DFT results

Σ51 (117)[1-10] symmetric tilt grain boundary in fcc Cu, pulled along its normal at 0 K with the lateral lattice held, 48-site bicrystal 2.5 Å across at its narrowest with boundaries 12 Å apart, 450 eV cutoff, strain counted from the clean bicrystal's length, tension positive by RPBE (remark: not fully relaxed) -> normal stress (at 17.25% strain) 9.1 GPa, normal stress (at 18% strain) 8.4 GPa, normal stress (at 21% strain) 8.9 GPa, normal stress (at 24% strain) 8.7 GPa